First-principles data

Q: What does r²SCAN+rVV10 give for SrCaSi in Pnma?
A: The formation energy from the elements is -0.56 eV atom⁻¹.

Q: What does r²SCAN give for MnGa2 in P-1?
A: The formation energy from the elements is -0.10 eV atom⁻¹.

Q: What does r²SCAN give for LuYO2F2 in R3m?
A: The formation energy from the elements is -4.17 eV atom⁻¹.

Q: What does HSEsol give for Ag16BiIn15Se16S16 in C2?
A: The formation energy from the elements is -0.51 eV atom⁻¹.

Task: estimate the r²SCAN+rVV10 result for Ag16Be8Sn8Te32Cl in Cm (ISPIN = 1).
Answer: formation energy from the elements -0.17 eV atom⁻¹

Task: estimate the r²SCAN result for ScTi2N3 in P-3m1.
Answer: formation energy from the elements -2.01 eV atom⁻¹

Task: estimate the r²SCAN+rVV10 result for La4SnTe3 in I4/mmm.
Answer: formation energy from the elements -1.67 eV atom⁻¹

Task: estimate the optB86b-vdW result for SnSe3 in P21/m.
Answer: formation energy from the elements -0.17 eV atom⁻¹

Q: What does r²SCAN give for Nb12InSn3 in Pmmm?
A: The formation energy from the elements is -0.18 eV atom⁻¹.

Task: estimate the r²SCAN+rVV10 result for Tl5Hg2I4Br5 in I4/mcm.
Answer: formation energy from the elements -0.73 eV atom⁻¹

Task: estimate the r²SCAN result for LiHoO2 in P21/c.
Answer: formation energy from the elements -3.21 eV atom⁻¹

Q: What does r²SCAN+rVV10 give for SrGaGe in P63/mmc?
A: The formation energy from the elements is -0.65 eV atom⁻¹.